First-principles data

hybrid DFT (HSE06) gives As on Ga's site with added H near the interface of Al2O3 on As-terminated In0.5Ga0.5As(001) (5.5 Å into the In0.5Ga0.5As from interface 1, the upper As-terminated (001) face of In0.5Ga0.5As against Al2O3) (remark: one site in one model; shallow levels aren't counted; the passivant doesn't stay bonded at the defect) a stable charge state across the In0.5Ga0.5As band gap of 1 e.